DFT results

| formula | symmetry | system | functional | remark | result |
|---|---|---|---|---|---|
| bare RuAl(110) | - | O atom (in CHO2; bonded to H and C) of reacted HCOOH (split into CHO2 (on Al and Ru) and H (on Ru)), coverage 1.00 per nm² | r²SCAN ΔSCF on r²SCAN+rVV10 geometries | its lab check passed, but had no case like this; other products may be lower | BE(O 1s) relative to the Fermi edge with single-line experimental calibration 532.78 eV |
| β-Si3N4 | - | Al substituting for Si, in the q = -1 charge state | r²SCAN | - | d(Al–N) for the 4 closest N atoms 1.83 Å; radial force constant k_r between Al and each of its 4 nearest N neighbours 12.9 eV/Å² |
| perovskite-type YScO3 | - | SG Pnma, relaxed to σ_ij = 0, pseudocubic a ≤ b ≤ c, one domain, 0 K, fixed strain | PBEsol | - | smallest principal component of the static permittivity tensor 22.2; intermediate principal value of the static permittivity tensor 25.6; max. principal static k-value 34.3 |
| amorphous SiO2 with a methylated surface, used as a model of SiOCH, having 2.8 Si-CH3 and 1.4 OH per square nanometer | - | (diethylamino)trimethylsilane adsorbed, slab cell with a surface area of 1.45 nm² | transition-state theory on rev-vdW-DF2//r²SCAN+rVV10 | not checked against measurements; one patch of a glass that a learned potential made; the slab may have a lower form | E_a(molecular desorption, 250 °C) in the Arrhenius rate law 0.72 eV; log10 k_des (k_des in s⁻¹) for desorption of the intact molecule at 150 °C 10.3; log10 k_des (k_des in s⁻¹) for desorption of the intact molecule at 250 °C 11.9; log10 k_des (k_des in s⁻¹) for desorption of the intact molecule at 350 °C 13.0 |
| [SbCl3(OH)]⁻(aq) | - | seesaw-shaped, spin multiplicity 1 | B3LYP-D4/C-PCM with no outer waters | - | O–H bond length for the most positively charged H 0.974 Å; E_ZPE 40.4 kJ mol⁻¹; CN of Sb 4 |
| amorphous oxide of In and Ga in the atomic ratio 3:1 | - | O atom (bonded to 1 In and 2 Ga; 3.10 Å from the defect) at interstitial H (charge +1; as a hydroxyl; nearest metals In at 2.8 Å, Ga at 2.9 Å, In at 2.9 Å, In at 3.1 Å and In at 3.1 Å) | LAK on r²SCAN geometries | such values missed their lab check; a learned potential made the glass; includes a lasting rearrangement of the glass | ¹⁷O QCC (C_Q) 5.13 MHz |
| Al(N(CH3)2)(CH3)2 adsorbed on Mo(110) | - | - | rev-vdW-DF2 | some starts fell apart, so it may be short-lived | ΔZPE of adsorption -0.02 eV; Bader net charge Q_ads -0.24 e; work function change upon adsorption at one adsorbate per 1.12 nm² -0.69 eV; harmonic ν_max of the adsorbate 3017 cm^-1 |
| reaction Ni(tmeda)Cl2* + SiCl3* → Ni(tmeda)Cl* + SiCl4* on Ni/Si-terminated NiSi(111) | - | tmeda: tetramethylethylenediamine | harmonic transition-state theory on RPBE//rev-vdW-DF2 | the path may rise further; only an estimate, as no saddle converged | log₁₀(k_1/s⁻¹), forward step, per site with θ = 1 for each adsorbed reactant, T = 200 °C 2.7; log₁₀(k_1/s⁻¹), forward step, per site with θ = 1 for each adsorbed reactant, T = 300 °C 4.2; log₁₀(k_1/s⁻¹), forward step, per site with θ = 1 for each adsorbed reactant, T = 400 °C 5.3; log10 of the site-normalized backward rate constant in s⁻¹ at unit coverages, 300 °C 0.7 |
| glassy SiO_x at x = 1.5 (Si44O66 structural model) | - | reaction Si-Si + H2O → Si-OH + H-Si of one molecule with one Si-Si bond, at one representative 2.31 Å bond, attacked Si coordinated to 1 O and 3 Si, leaving Si coordinated to 3 O and 1 Si at 105°, 111° and 116° to that bond | rev-vdW-DF2 on r²SCAN+rVV10 geometries | barely checked against measurements; the glass is a bond-switching model; other bonds change too; probably about 0.2 eV too low, to judge by coupled cluster on molecules | E_TS (vs. free gas + empty glass) 1.82 eV; activation barrier ΔE‡ referenced to the molecule's most stable precursor state at the bond 2.35 eV |
| gaseous CI3 | - | - | PBE0-D3(BJ) | - | molecular dipole 0.16 D; ε_HOMO -6.06 eV; computed HOMO-LUMO energy gap 3.30 eV; vibrational zero-point energy 12.0 kJ mol⁻¹; standard molar entropy S°_m(298 K) 357 J/(mol K); harmonic vibrational frequency of the most intense IR band 721 cm^-1 |
| single Al vacancy at the Al-terminated NiAl(111) surface (CsCl type) | - | unreconstructed surface, lowest-energy termination | r²SCAN | not checked against measurements; this ideal face wouldn't be stable in equilibrium | ΔE_f^eff vs. stoichiometric bulk at 300 °C 0.49 eV |
| BN | F-43m | F on N's site, charge +2, no free-carrier scattering, 1e20 defects/cm³ | PBEsol (partly with r²SCAN force constants) + T-matrix and Boltzmann transport | the same calculation in r2SCAN missed its lab check on dopants that give free carriers | phonon thermal conductivity at 300 K with the defect's mass mismatch but unchanged force constants 814 W/(m K) |
| gaseous TiCl(NH3) | - | name: amminechlorotitanium | r²SCAN-D4//ωB97X-D3(BJ) | not checked against measurements; a ground state's spin is unsure | first adiabatic ionization energy 5.94 eV; EA_v 0.55 eV; AEA 0.61 eV |
| aqueous SiH2(GeH3)-GeH3 + H2F3⁻ reaction (Si–Ge cleavage, SiGe cluster model) | - | microsolvated by 3 extra waters, 1 mol/L etchant, associative route | ωB97M-V/C-PCM//B3LYP-D4 | this method missed its lab check; ωB97M-V's barriers for Ge and SiGe are far above those from measured etch rates | largest free energy barrier at 25 °C measured from the reactants or any preceding minimum 93.2 kJ mol⁻¹; log10 of the Eyring rate constant per bond (s⁻¹) at 25 °C and 1 M etchant -3.5 |
| CoSi2 (132) | - | structure: fluorite (C1), reconstruction: none, vicinal to: (111), terrace termination: full Si-Co-Si layer, edge termination: second lowest in PBEsol energy at mid-range μ, least coordinated atom: Si (CN 5), composition: stoichiometric | PBEsol | not checked against measurements | surface energy γ 2.19 J m⁻² |
| GeHI + I⁻ channel of DEA to gaseous GeHI2 | - | - | B2GP-PLYP-D3(BJ)//ωB97X-D3(BJ) | not checked against measurements | 0 K thermochemical threshold energy -1.43 eV |
| gas-phase ion-pair dissociation e⁻ + SnF2Br2 → SnFBr2⁺ + F⁻ + e⁻ | - | - | CCSD(T)//ωB97X-D3(BJ) | not checked against measurements | 0 K thermochemical threshold energy 9.97 eV |
| 3C-GaP | - | vacancy on the Ga sublattice, charge 0, spin 3/2, about Td symmetry, nucleus: P with 4 Ga at 2.36 to 2.38 Å, 3.9 Å from the atom with the most spin, mean of 12 alike | r²SCAN on HSE06 geometries | - | N↑ − N↓ in the atom's Voronoi cell 0.042 electrons |
| the gas-phase dissociative ionization e⁻ + AlH3(CO) → AlH3⁺ + CO + 2 e⁻ | - | - | B2GP-PLYP-D3(BJ)//ωB97X-D3(BJ) | not checked against measurements | 0 K thermochemical threshold energy 10.74 eV |
| t-phase ZrO2 (space group P42/nmc) with 3.12 cation% Sc and 3.12 cation% Ta | - | 0 GPa, Zr30ScTaO64 quasirandom supercell, single configuration | HSE06 on r²SCAN+rVV10 geometries | not checked against measurements | computed bandgap energy (counting any defect levels) 5.56 eV |
| free pair of neutral aluminum and niobium atoms | - | lowest-energy electronic state found | scalar-relativistic r²SCAN | - | E(HOMO) at a distance of 1.1 Å -3.99 eV; E(HOMO) at a distance of 1.2 Å -3.66 eV; E(HOMO) at a distance of 1.3 Å -3.41 eV; E(HOMO) at a distance of 1.4 Å -3.66 eV; E(HOMO) at a distance of 1.5 Å -3.77 eV; E(HOMO) at a distance of 1.6 Å -3.89 eV |
| dissociation of adsorbed N2H4 to adsorbed NH2NH and H on Rh(111) with 1.9 preadsorbed acetylacetonate ligands per nm² | - | 1.57 nm² cell, acac: acetylacetonate | harmonic transition-state theory on rev-vdW-DF2 | this method missed its lab check on clean surfaces' barriers; the barrier may be too high, as the path starts above the reactants' lowest state; any barrier to entering the layer is left out | log₁₀ of the reaction probability per gas-surface collision at 300 °C, without blocking by the layer 0.0 |
| defect complex of an oxygen vacancy and an added nitrogen atom near the a-Al2O3/a-InGaZn4O7 heterointerface | - | 0.1 Å deep in a-Al2O3, measured from interface 1 | r²SCAN | one site in one model; a nearby site is lower; a lower state of another sort isn't counted; a lower structure may be missing; includes a wider rearrangement of the stack; not checked against measurements | energy gain on capture of a free N atom (positive if bound) without change of the charge state +2 2.76 eV; E_bind of N (isolated-atom reference, positive = stable against loss of the atom), E_F at the amorphous InGaZn4O7 VBM 2.76 eV; nitrogen binding energy (positive when bound, relative to the free atom) for a midgap Fermi level in amorphous InGaZn4O7 2.76 eV |
| amorphous multicomponent oxide with In, Ga and Zn cations in a mole ratio of 2:2:1 | - | Ga atom (bonded to 5 O; to 4 O without the defect; 2.35 Å from the defect) at interstitial H (charge -1; as a hydroxyl; nearest metals Ga at 2.3 Å, In at 2.5 Å, In at 2.7 Å, In at 2.9 Å and Zn at 3.2 Å) | r²SCAN | not checked against measurements; a learned potential made the glass; metals trap two of the electrons, and in HSE06 such forms are almost never as stable as charge +1; without the cell's charged background, about 0.2 eV higher per unit of positive charge; with the core hole its sign may differ | initial-state ΔBE(Ga 1s) vs. the Ga mean in the defect-free film -0.01 eV; initial-state Ga 1s core-level binding energy shift relative to the same atom in the defect-free structure 0.06 eV |
| ScPtGe | Pnma | r2SCAN structure, axes b < a < c | LAK + Boltzmann transport with a constant relaxation time | the same calculation in r2SCAN missed its lab check on Hall coefficients for a constant mean free path; so anisotropic that a polycrystal's value can lie far from the mean | weak-field ordinary Hall coefficient at 295 K with the magnetic field along the a axis 7.22 ×10⁻¹⁰ m³/C; low-field Hall coefficient R_0 for H ∥ b at T = 295 K 2.32 ×10⁻¹⁰ m³/C; 295 K low-field ordinary Hall coefficient (B along c, electrons negative, holes positive) 2.56 ×10⁻¹⁰ m³/C; directionally averaged low-field Hall coefficient R_0 at T = 295 K 4.03 ×10⁻¹⁰ m³/C |
| slab model of the orthorhombic Pbcn ZrO2 (100) surface (free-standing, 6 cation layers) | - | hkl in the 5.0 × 5.6 × 5.2 Å cell setting, 2 H2O/29 Å² adsorbed on each face | one-shot HSE06 on r²SCAN+rVV10 orbitals and geometries | not checked against measurements; the Pbcn crystal isn't quite a minimum; sensitive to the arrangement of H; the k-mesh can miss a band edge | electron affinity from the bulk CBM, averaged over both surfaces 0.65 eV |
| Al(EtCp)I2 adsorbed on Al/Ir-terminated IrAl(110) | - | - | rev-vdW-DF2 | - | intra-adsorbate Al–C bond length 2.12 Å; longest Al-I bond length in the adsorbate 2.74 Å |
| cyclo[CH(O)CHCHCHCH] surface species on iridium (211) | - | - | rev-vdW-DF2 | - | Bader net charge Q_ads -0.48 e; work function change upon adsorption at one adsorbate per 1.09 nm² -0.73 eV; harmonic ν_max of the adsorbate 3100 cm^-1 |
| tetragonal (P42/nmc) Hf0.5Zr0.5O2 with Ce on 6.25% of the cation sites | - | clamped to the polar phase's (111) plane at +1% biaxial strain, in its own lowest orientation, one quasi-random Hf15Zr15Ce2O64 cell | HSE06 on r²SCAN+rVV10 geometries | not checked against measurements | computed bandgap energy (counting any defect levels) 4.24 eV |
| gaseous SiHCl2 | - | name: dichlorosilyl radical | ωB97M-V//ωB97X-D3(BJ) | not checked against measurements | VIE 8.82 eV; EA_v 1.51 eV; vertical detachment energy (VDE) of the anion 3.11 eV |
| Ce-substituted ZrO2 with the tetragonal P42/nmc structure and an Ce cation fraction of 6.25% | - | epitaxial constraint: polar phase (111), biaxial strain -2%, orientation of lowest energy for this phase, 1 SQS, Zr30Ce2O64 | LDA | not checked against measurements | pseudocubic short-axis length 5.030 Å; intermediate pseudo-cubic cell parameter 5.036 Å; long-axis lattice parameter of the pseudocubic cell 5.121 Å |
| 5-layer stack of WS2 in AbA BcB CaC AbA CaC stacking | - | site order: bottom to top, uppercase = anion | rev-vdW-DF2 | not checked against measurements | atom-averaged electrostatic potential of layer 2 minus that of layer 1 (counting from the bottom) -52.3 mV; atom-averaged electrostatic potential of layer 3 minus that of layer 2 (counting from the bottom) -61.1 mV; atom-averaged electrostatic potential of layer 4 minus that of layer 3 (counting from the bottom) -60.4 mV; atom-averaged electrostatic potential of layer 5 minus that of layer 4 (counting from the bottom) 51.4 mV |